Calculated properties

compound	case	theory	remark	vertical charge transition level (charge +1 to 0) above the valence-band maximum of 4H-SiC [eV]	relaxation energy after the vertical transition from charge +1 to 0 [eV]	ΔQ between the relaxed geometries of charge states +1 and 0 [amu^½ Å]
C-for-Si substitution in the near-interface region of the SiO₂/4H-SiC(1-100) stack	0.3 Å into the 4H-SiC from interface 2, at a site bonded to 3 C + 1 O	HSE06 hybrid DFT	one site in one model; a metastable level; this method missed its lab check; includes rebonding	1.66	1.48	5.0